{"compound": "AlN(101̄0) surface with each top-layer Al capped by one NH₂ and each top-layer N by one H", "system": "band of the rock of NH2 bonded to Al (the higher in wavenumber of 2 such; one mode per cell) at the reacting site after the step N-H* + Hf(NMe2)4 → N-Hf(NMe2)3* + HNMe2, 0.9 nm² cell", "method": "PBEsol", "remark": "not checked against measurements; the product may have lower forms; less sure, as it couples to atoms that were held", "infrared intensity per cell for polarization perpendicular to the surface [km/mol]": 6.1}
{"compound": "Si-I", "system": "Pt_Si center", "method": "HSE06", "remark": "not converged with the cell's size", "zero-phonon energy for electron capture at a centre of charge +1 [eV]": 0.80}
{"compound": "thermal ALD of IrSi on Si-terminated IrSi(011) (axes b < a < c) from Ir(acac)3, then SiH4, then H2", "system": "doses: 10 Pa for 2 s then 100 Pa for 10 s then 100 Pa for 10 s, with 5 s purges, acac: acetylacetonate", "method": "a mean-field microkinetic model on rev-vdW-DF2 (worse than guessing on published processes)", "remark": "this model missed its lab check; growth from the precursor alone may be false; the model has no sink for the precursor's carbon, so any that stays limits growth; unlimited, CVD-like growth from an endless supply of gas, off the film's composition, with solid SiO2 favoured", "net GPC (Ir, 400 °C) [atoms/nm²]": 60, "net GPC (Si, 400 °C) [atoms/nm²]": 100}
{"compound": "polar orthorhombic (Pca21) ZrO2 with Zn on 3.12% of the cation sites and compensating vacancies on 1.56% of the O sites", "system": "(001) film at -2% biaxial strain, one quasi-random Zr31ZnO63 cell", "method": "PBEsol", "remark": "not checked against measurements", "lattice parameter a [angstrom]": 5.146, "b-axis lattice parameter [angstrom]": 4.948, "c-axis lattice constant [angstrom]": 5.152}
{"compound": "asymmetric 61.9° grain boundary (1 -5 5)/(-7 -1 1) (Σ17) in CsCl-type OsAl", "method": "r2SCAN", "Vxs/A [angstrom]": 0.42, "minimum Al-Al distance [angstrom]": 2.49, "d_min(Al-Os) [angstrom]": 2.37, "minimum Os-Os distance [angstrom]": 2.47}
{"compound": "isolated system of one neutral sulfur atom and one neutral selenium atom", "system": "lowest electronic state found, spin-unrestricted", "method": "scalar-relativistic r2SCAN", "number of excess majority-spin electrons at a distance of 0.2 Å": 2, "number of excess majority-spin electrons at a distance of 0.25 Å": 2, "number of excess majority-spin electrons at a distance of 0.3 Å": 2, "number of excess majority-spin electrons at a distance of 0.35 Å": 4, "number of excess majority-spin electrons at a distance of 0.4 Å": 4, "number of excess majority-spin electrons at a distance of 0.45 Å": 4}
{"compound": "amorphous indium gallium zinc oxide with an atomic ratio of In:Ga:Zn = 2:3:1", "system": "In atom (neighbours O at 2.03, 2.09, 2.11, 2.13 and 2.43 Å; nearest metal Ga at 3.14 Å; 2.42 Å from the defect) at an O vacancy (charge +1; the missing O was bonded to 2 In, 1 Ga and 1 Zn; nearest metals Zn at 1.6 Å, In at 1.9 Å, In at 2.4 Å, Ga at 2.6 Å and Ga at 3.7 Å)", "method": "LAK on r2SCAN geometries", "remark": "not checked against measurements; a learned potential made the glass; it may ionize in a larger cell; the isotropic part lacks core polarization; this form is never the stable one in HSE06", "isotropic part of the ¹¹⁵In hyperfine tensor [MHz]": 61.5, "A_min(¹¹⁵In) (hyperfine principal value of smallest magnitude) [MHz]": 60.7, "A_mid(¹¹⁵In) (hyperfine principal value of intermediate magnitude) [MHz]": 61.5, "A_max(¹¹⁵In) (hyperfine principal value of largest magnitude) [MHz]": 62.4}
{"compound": "gas-phase reaction Hf(CH3O)(MeCp)2(CH3) + cyclo[NHSiH2NHSiH2] → Hf(NHSiH2NHSiH2OCH3)(MeCp)2(CH3)", "system": "second reactant: a molecular model of a silazane ring of two Si; surface modeled: silicon nitride", "method": "ωB97M-V//ωB97X-D3(BJ)", "remark": "not checked against measurements; a structure keeps a stray imaginary mode", "298 K reaction enthalpy [kJ/mol]": -102.7, "molar Gibbs energy change on reaction at 100 °C and a pressure of 1 bar [kJ/mol]": -28.9, "molar Gibbs energy change on reaction at 200 °C and a pressure of 1 bar [kJ/mol]": -8.6, "molar Gibbs energy change on reaction at 300 °C and a pressure of 1 bar [kJ/mol]": 11.6, "molar Gibbs energy change on reaction at 400 °C and a pressure of 1 bar [kJ/mol]": 31.7}
{"compound": "F/Mo(100) with 5.1 F atoms nm⁻² adsorbed on the originally clean surface", "system": "removal of one surface atom as MoF4(g), 0.79 nm² cell", "method": "RPBE//r2SCAN+rVV10", "remark": "not checked against measurements; an upper bound; r2SCAN+rVV10's magnetism here may be an artefact", "ΔE_removal at the most favorable site found, with any ligands drawn from the surface [eV]": 5.53}
{"compound": "Ca-doped brookite TiO₂ (1 Ca on Ti sites and 1 oxygen vacancy per 8 f.u.)", "system": "lowest arrangement found, stress-free, space group P1", "method": "HSE06 on r2SCAN+rVV10 geometries", "remark": "not checked against measurements; the brookite cell is partly reconstructed; the brookite cell's phonons weren't tested", "computed band gap [eV]": 4.36}
{"compound": "ZrN", "space_group": "No. 225", "system": "one H atom captured by the Zr monovacancy, H next to 1 N", "method": "r2SCAN", "energy quantum of the softest of the three localised hydrogen vibrations with the host held fixed [meV]": 84, "H vibrational energy ħω (middle of three modes, frozen host lattice) [meV]": 84, "vibrational quantum hν of H in a rigid host (stiffest of three modes) [meV]": 392}
{"compound": "amorphous In-Ga-Zn oxide (In:Ga:Zn = 5:1:6)", "system": "nearest metal to an H on metal at an O vacancy holding one H (charge +1)", "method": "r2SCAN ΔSCF", "remark": "not checked against measurements; a learned potential made the glass; without the cell's charged background, about 0.2 eV higher per unit of positive charge", "Ga 2p XPS binding-energy shift from the element's average in the defect-free film (mean over 4 Ga-occupied sites) [eV]": 0.33, "minimum Ga 2p core-level shift (CLS) across 4 Ga sites, referenced to the mean Ga binding energy in the defect-free film [eV]": 0.15, "Ga 2p binding energy minus its mean over Ga atoms in the defect-free film, highest of 4 sites where the atom in question is Ga [eV]": 0.50, "In 3d XPS binding-energy shift from the element's average in the defect-free film (mean over 4 In-occupied sites) [eV]": 0.20, "minimum In 3d core-level shift (CLS) across 4 In sites, referenced to the mean In binding energy in the defect-free film [eV]": 0.11, "In 3d binding energy minus its mean over In atoms in the defect-free film, highest of 4 sites where the atom in question is In [eV]": 0.33}